| crystal | symmetry | system | theory | remark | result |
|---|---|---|---|---|---|
| (1 0 0) Pd8Cu2In surface | C2/m | 19.8 Å thick film | r²SCAN+SOC | doubtful: it includes the strain energy of another functional's geometry | surface energy per unit area 1.76 J/m2 |
| SrTiF5 | C2/c | titanium-site zirconium, on 1 of 4 sublattice sites | r²SCAN+rVV10 | - | total spin moment per cell 4 μ_B; largest atomic spin magnetic moment 1.094 μ_B |
| (10-11) LiCo6Ge6 surface | P6/mmm | 7.5 Å thick film | MACE-MPA-0 (machine-learned potential) | - | surface energy per unit area 1.45 J/m2 |
| TaSeTe | P3m1 | - | rev-vdW-DF2 | - | DOS within ~0.2 eV of E_F 0.625 states/eV per atom; average v_F 4.645 10⁵ m/s |
| PbSn2HgTe4 | P2/m | - | BEEF-vdW | - | DOS within ~0.4 eV of E_F 0.361 states/eV per atom |
| SrNiSi2 | - | (11-20) film, about 10 Å thick (on the ordered crystal's own axes) | HSE06 | - | calculated VBM–CBM gap 0.00 eV |
| ScBi2SbSe6 | - | 2D slab | r2SCAN | doubtful | EA 4.79 eV |
| CaPtAl2 | R3m | - | MS0 | - | DOS within ~0.2 eV of E_F 0.395 states/eV per atom; average v_F 7.219 10⁵ m/s |
| SrCu | Pnma | strontium-site hafnium (7-fold site), on 1 of 16 sublattice sites | HSE06 | - | substitutional energy 1.71 eV |
| TiSn2PtSe8 | P1 | neutral vacancy on the tin sublattice (site 2 of 2), 24-atom simulation cell, with respect to the elemental phases | PET-OMat-S (machine-learned potential) | doubtful: it includes the strain energy of another functional's geometry | defect formation enthalpy ΔH_f 1.84 eV |
| (1 0 0) RbKCaH4 surface | I4mm | 8.8 Å thick film | PET-OMAD-S (machine-learned potential) | - | surface energy per unit area 0.28 J/m2 |
| Au6Ag5In | Immm | - | HSE06 | - | calculated VBM–CBM gap 0.00 eV |